a-SiO2 with OH coverage of 4.1 nm⁻², O atom (in C8H20HfO4; bonded to C and Hf, and to Si of the surface) of reacted Hf(OEt)4 (split into C6H15HfO3 (on O) and C2H5O (on Si)), coverage = 0.34/nm2
functional: r2SCAN on r2SCAN+rVV10 geometries
remark: one small patch, and a learned potential made the glass; the surface is metastable, as it has a lower form; other products may be lower
atoms-in-molecules (AIM) charge on O in the ground state: -1.40 e
net Bader charge of the core-ionized oxygen atom, core-hole charge included: -0.80 e
gain in QTAIM electron population of the adsorbate due to the core hole (exaggerates the charge transfer): 0.16

corundum (Al2O3), Si-on-Al substitution, charge +1, atom: O with 1 Si at 1.76 Å and 3 Al at 1.90 to 2.10 Å, 1.8 Å from the defect
functional: DFT-r2SCAN
QTAIM atomic charge of O in the ground state: -1.66 e
defect-induced change in the Bader charge on oxygen: 0.01 e

HfO2(-111) (monoclinic, clean surface), O atom (bonded to C, and to Hf of the surface; O-C 1.27 Å, O-surface Hf 2.19 Å) of intact adsorbed Mo(CO)6, coverage = 0.76/nm2
functional: r2SCAN on r2SCAN+rVV10 geometries
atoms-in-molecules (AIM) charge on O in the ground state: -1.23 e
net Bader charge of the core-ionized oxygen atom, core-hole charge included: -0.74 e
gain in QTAIM electron population of the adsorbate due to the core hole (exaggerates the charge transfer): 0.26

a-InGaZnO4 with OH coverage of 6.9 nm⁻², surface O atom (bonded to H and Zn, and to Si of the adsorbate; donating an H bond to O; 0.8 Å below the adsorbate-free surface's top heavy atom; one of 2 alike) beside intact adsorbed Si2Cl6, coverage = 0.86/nm2
functional: r2SCAN on r2SCAN+rVV10 geometries
remark: one small patch, and a learned potential made the glass; the surface is metastable, as it has a lower form; at best metastable, as a reacted form is lower; a bond of the surface opens
atoms-in-molecules (AIM) charge on O in the ground state: -1.44 e
net Bader charge of the core-ionized oxygen atom, core-hole charge included: -0.98 e
highest minus lowest initial-state O 1s core-level shift (CLS) among like atoms: 0.05 eV

monoclinic ZrO2 in P21/c, vacancy of O next to interstitial H, charge +1, on the O site with 3 Zr at 2.05 to 2.16 Å
functional: DFT-r2SCAN
remark: the H fills the vacancy
Bader charge of one O atom 4.2 Å from the defect center: -1.35 e
Bader charge of one O atom 4.3 Å from the defect center: -1.35 e